HSE06 run on SnPtS4, freestanding sheet finished: theoretical Eg (direct) = 2.696 eV